DFT results

compound; symmetry; system; functional; heat of formation [eV atom⁻¹]
Fe3InO6; Cm; -; r2SCAN+U; -1.70
Ca2CuGe2As; P3m1; -; DFT (r2SCAN); -0.71
TiRuO4; I4_1md; -; DFT (r2SCAN); -2.22
GeRu2O6; P-421m; -; DFT (r2SCAN); -1.40
La5Ti4OsO18; R3; -; r2SCAN+U; -3.34
Ba3CS; Pnma; -; DFT (r2SCAN); -0.56
HfTe3; P21/m; no spin; r2SCAN+rVV10; -0.73
Pd7Se4; P2_12_12; -; DFT (r2SCAN); -0.30
InNbO3; Cc; -; DFT (r2SCAN); -2.30
Sc6Ni8Ir8Si7; Fm-3m; -; DFT (r2SCAN); -0.87
CaTi2V2N5; C2/m; -; DFT (PBEsol); -1.34
Ni9N; R3; -; DFT (r2SCAN); 0.05
NiTeSe5; P1; -; r2SCAN+rVV10; -0.11
Ti3AuSb5; Pmmn; -; r2SCAN+rVV10; -0.39
Sc3Co2Al; Fd-3m; -; DFT (r2SCAN); -0.30
CuGa2Si2; P-3m1; -; DFT (r2SCAN); -0.03
MoNiIrSi2; Pnma; -; DFT (r2SCAN); -0.34
Zn2Al2O5; P6_3/mmc; -; DFT (r2SCAN); -2.39
TaFe2Rh; P4/mmm; -; DFT (r2SCAN); -0.24
CuSbTeSe; P3m1; -; r2SCAN+rVV10; -0.13
Sr2CoPdO4; P4/mmm; -; r2SCAN+U; -1.76
Pb3Ni3O11; Pn-3; -; DFT (r2SCAN); -0.92
ScAlZrSe5; P3m1; -; r2SCAN+rVV10; -1.50
TiGa2Sn2; Immm; -; DFT (r2SCAN); -0.21
PbGe2O6; P-31m; -; DFT (r2SCAN); -1.54
MnIr4Ga; P-3m1; -; DFT (r2SCAN); -0.21
BiP2O6F; P2_1; -; r2SCAN+rVV10; -2.26
AlTiTaN4; Cmc2_1; -; DFT (r2SCAN); -1.38
YCr2As3; P21/m; -; r2SCAN+rVV10; -0.84
CoRuO2(BO3); P-1; -; r2SCAN+U; -1.67
Bi2SiS5; P212121; -; r2SCAN+rVV10; -0.51
BaFe2GeSe6; P4/ncc; -; DFT (r2SCAN); -0.78